[diffusion Monte Carlo on cohesion (with LDA's fixed nodes)] As (I2_13): DMC cohesive energy = 2.81 eV/atom; vs experimental value: As (R-3m): cohesive energy 3 eV per atom (sublimation energy)
[diffusion Monte Carlo on cohesion (with LDA's fixed nodes)] YSb3Se6 (P2_1/m): DMC cohesive energy = 3.509 eV/atom
[diffusion Monte Carlo on cohesion (with LDA's fixed nodes)] beta-Sr2SiO4 (P2_1/c): DMC cohesive energy = 6.07 eV/atom
[diffusion Monte Carlo on cohesion (with LDA's fixed nodes)] SrY2Si3O10 (P-1): DMC cohesive energy = 6.766 eV/atom
[diffusion Monte Carlo on cohesion (with LDA's fixed nodes)] AsSe2 (C2): DMC cohesive energy = 2.80 eV/atom
[diffusion Monte Carlo on cohesion (with LDA's fixed nodes)] GeAsSe (C2/m): DMC cohesive energy = 3.22 eV/atom
[diffusion Monte Carlo on cohesion (with LDA's fixed nodes)] ZrNF (P2_1/c): DMC cohesive energy = 6.703 eV/atom
[diffusion Monte Carlo on cohesion (with LDA's fixed nodes)] Mg3BN3 (P63/mmc): DMC cohesive energy = 4.652 eV/atom
[diffusion Monte Carlo on cohesion (with LDA's fixed nodes)] RbSrCl3 (R-3): DMC cohesive energy = 3.93 eV/atom
[diffusion Monte Carlo on cohesion (with LDA's fixed nodes)] As8S3 (R32): DMC cohesive energy = 2.84 eV/atom
[diffusion Monte Carlo on cohesion (with LDA's fixed nodes)] BaSe2S (P-42_1m): DMC cohesive energy = 3.72 eV/atom
[diffusion Monte Carlo on cohesion (with LDA's fixed nodes)] RbSc2F7 (Cmmm): DMC cohesive energy = 5.555 eV/atom
[diffusion Monte Carlo on cohesion (with LDA's fixed nodes)] K2Na4Be2O5 (P4_2/mnm): DMC cohesive energy = 4.03 eV/atom
[diffusion Monte Carlo on cohesion (with LDA's fixed nodes)] Sb16Se21S3 (P-1): DMC cohesive energy = 2.826 eV/atom
[diffusion Monte Carlo on cohesion (with LDA's fixed nodes)] NaBC (P6_3/mmc): DMC cohesive energy = 4.98 eV/atom
[diffusion Monte Carlo on cohesion (with LDA's fixed nodes)] BaMg2Sb2 (P-3m1): DMC cohesive energy = 2.961 eV/atom
[diffusion Monte Carlo on cohesion (with LDA's fixed nodes)] Ba2P2O7 (Pnma): DMC cohesive energy = 5.71 eV/atom
[diffusion Monte Carlo on cohesion (with LDA's fixed nodes)] BaAs2P (C2/m): DMC cohesive energy = 3.50 eV/atom
[diffusion Monte Carlo on cohesion (with LDA's fixed nodes)] tetracalcium phosphate (Ca4O(PO4)2): DMC cohesive energy = 5.73 eV/atom
[diffusion Monte Carlo on cohesion (with LDA's fixed nodes)] xenotime YPO4 (I4_1/amd): DMC cohesive energy = 6.54 eV/atom
[diffusion Monte Carlo on cohesion (with LDA's fixed nodes)] RbKSiO3 (Ama2): DMC cohesive energy = 4.95 eV/atom
[diffusion Monte Carlo on cohesion (with LDA's fixed nodes)] Ba3P6O6N8 (P-3): DMC cohesive energy = 5.32 eV/atom
[diffusion Monte Carlo on cohesion (with LDA's fixed nodes)] Ba2OI2 (Ibam): DMC cohesive energy = 4.36 eV/atom
[diffusion Monte Carlo on cohesion (with LDA's fixed nodes)] NaBO2 (R-3c): DMC cohesive energy = 5.65 eV/atom
[diffusion Monte Carlo on cohesion (with LDA's fixed nodes)] cristobalite-like BPO4: DMC cohesive energy = 5.96 eV/atom
[diffusion Monte Carlo on cohesion (with LDA's fixed nodes)] Ca2As3 (P2/c): DMC cohesive energy = 3.42 eV/atom
[diffusion Monte Carlo on cohesion (with LDA's fixed nodes)] rock-salt CaO (Fm-3m): DMC cohesive energy = 5.52 eV/atom; vs experimental value: cohesive energy 5.505 eV per atom
[diffusion Monte Carlo on cohesion (with LDA's fixed nodes)] (C5H9N2)(HF2) (P21/m): DMC cohesive energy = 4.28 eV/atom
[diffusion Monte Carlo on cohesion (with LDA's fixed nodes)] Sr2Ca2As2O (I4/mmm): DMC cohesive energy = 4.19 eV/atom
[diffusion Monte Carlo on cohesion (with LDA's fixed nodes)] TeO3 (R-3c): DMC cohesive energy = 3.25 eV/atom
[diffusion Monte Carlo on cohesion (with LDA's fixed nodes)] fluorcaphite (SrCa4(PO4)3F): DMC cohesive energy = 5.82 eV/atom
[diffusion Monte Carlo on cohesion (with LDA's fixed nodes)] Na8As2Te (R-3m): DMC cohesive energy = 2.25 eV/atom